DFT results

Sr5Al6 [P-6m2], neutral Sr vacancy (14-fold site), 33-atom cell | DFT (r2SCAN) | density of states within about 0.4 eV of the Fermi level: 0.603 states/eV per atom
monoclinic ordered Mg₀.₅Zn₀.₅Se [Cm], Ni incorporated on the Zn sublattice (site 1 of 2), +0.8% (101̄0) biaxial strain ({211} of the parent cubic lattice), 1 out of 8 replaced | DFT-PBEsol | lattice constant a: 6.979 Å | lattice constant b: 4.112 Å | lattice constant c: 13.75 Å | mean distance from the doped site to its 4 nearest neighbours: 2.385 Å | change in volume per atom: -0.501 %
tetragonal Y₂SiSe [I4₁/amd], (110) surface, 8.1 Å thick layer | DFT-PBEsol | surface energy: 1.40 J/m²
tetragonal Mg₂Rh₂Si [P4/mbm] | DFT-PBEsol | formation energy: -0.65 eV per atom
rhombohedral Ti₂RhC [R3̄m], (112̄0) surface, 8.9 Å thick layer | HSE12 | work function: 3.45 eV
monoclinic Co₂PtNi₈ [C2/m], (100) surface, 18.4 Å thick layer | hybrid DFT (HSE06) (remark: doubtful: it includes the strain energy of another functional's geometry) | surface energy: 1.39 J/m²
Ba2SrMgSi2 [Pmc21] | revPBE0 | calculated band gap: 1.18 eV
monoclinic SrV₂O₆ [C2/m], (110) surface, 6.7 Å thick layer | hybrid DFT (HSE06) (remark: doubtful: the cells may differ in a second way, such as a distortion that only some of them made, so their differences needn't come from the stated change) | calculated smallest direct gap: 4.216 eV
tetragonal V₅Se₄ [I4/m] | MS1 | density of states within about 0.4 eV of the Fermi level: 0.670 states/eV per atom
rhombohedral YAu₄Zn₃ [R3̄m], (101̄0) surface, 6.4 Å thick layer | N12 | work function: 3.83 eV
tetragonal Hf₂Au₃Cu [P4mm], (110) surface, 9.8 Å thick layer | DFT (r2SCAN) | work function: 4.47 eV
orthorhombic Ti₃Pd₃GeSi₂ [Imm2] | DFT (r2SCAN) | calculated band gap: 0.83 eV
cubic RhAg₇ [Fm3̄m], Zn incorporated on the Ag sublattice (next to 12 Ag), Zn doping level: 14.3% | r2SCAN+SOC | density of states within about 0.4 eV of the Fermi level: 0.380 states/eV per atom
monoclinic CaGe₂O₅, Cr incorporated on the Ge sublattice (6-fold site), on 1 of 8 sublattice sites | hybrid DFT (HSE06) | calculated widest gap near the Fermi level: 2.873 eV | calculated gap between filled and empty levels: 2.873 eV | net spin moment of the cell: 2 μB | largest spin moment on one atom: 1.815 μB
monoclinic Fe₄Pt₃Pd₂ [C2/m], (001) surface, 15.3 Å thick layer | PBEsol+DMFT | largest lasting moment of a d shell in the paramagnet: 3.006 μB | largest instantaneous moment of a d shell: 3.115 μB
rhombohedral ordered In₀.₂Al₀.₈As₀.₂Sb₀.₈ [R3m] | r2SCAN+D3(BJ) | calculated widest gap near the Fermi level: 0.305 eV | calculated gap between filled and empty levels: 0.305 eV
orthorhombic Zr₆Sc₂Si [Immm] | optB88-vdW (remark: doubtful: it includes the strain energy of another functional's geometry) | energy of mixing from Sc8Si and Zr8Si in the I4/mmm structure: -4.782 meV/atom
tetragonal Hf₄Ir₃Cu [I4/mmm] | optB88-vdW | density of states within about 0.4 eV of the Fermi level: 0.583 states/eV per atom
trigonal Hg₂Zn₄SeTe₅ [P3m1], neutral Te vacancy (site 3 of 5), 36 atoms per supercell | revM06 (remark: doubtful: the cell, or its vacuum, may be too small for this result) | net spin moment of the cell: 0.500 μB | largest spin moment on one atom: 0.143 μB
CsAlTe2 [I4/mcm], (100) surface, 13.4 Å film | hybrid DFT (HSE06) | electron affinity: 2.74 eV
ScGe3 [P63/mmc] | hybrid DFT (HSE06) | density of states within about 0.4 eV of the Fermi level: 0.340 states/eV per atom
Y2Pt3AlSi4 [P-4m2] | DFT (r2SCAN) (remark: doubtful) | density of states within about 0.4 eV of the Fermi level: 0.253 states/eV per atom
hexagonal AuZn₅ [P6̄2m], Al incorporated on the Zn sublattice (next to 3 Au and 9 Zn), Al doping level: 20% | PBEsol+D3(BJ) | density of states within about 0.4 eV of the Fermi level: 0.185 states/eV per atom
monoclinic Pb₂FeBiO₆ [C2/m], (010) surface, 5.7 Å thick layer | hybrid DFT (HSE06) (remark: not the ground state) | ionization energy: 6.38 eV
tetragonal TaRh₂Zn [I4/mmm], Pt incorporated on the Rh sublattice, on 1 of 16 sublattice sites | DFT-PBEsol | substitution energy: -0.14 eV
orthorhombic BaZnO₂ [Pna2₁], (010) surface, 7.3 Å thick layer | HSE12 | electron affinity: 1.20 eV
tetragonal ordered In₀.₂Ga₀.₈As₀.₄Sb₀.₆ [I4̄m2], (100) surface, 8.5 Å thick layer | DFT (r2SCAN) | electron affinity: 4.11 eV
Bi2Si2O7 [C2/m] | BEEF-vdW | formation energy: -2.16 eV per atom
trigonal BaRuPtO₆ [P312], (112̄0) surface, 10.5 Å thick layer | MACE-MPA-0 (machine-learned potential) | surface energy: 0.74 J/m²
Sr2LaFe3O9 [P-3m1] | hybrid DFT (HSE06) | magnetic moment: 0.87 μB per atom
tetragonal ZrTiPdIn [P4mm], neutral Zr on the In site, 32 atoms per supercell | hybrid DFT (HSE06) | density of states within about 0.4 eV of the Fermi level: 0.806 states/eV per atom
Ba2LuWO6 [Fm-3m], (110) surface, 8.8 Å film | hybrid DFT (HSE06) | density of states within about 0.2 eV of the Fermi level: 0.220 states/eV per atom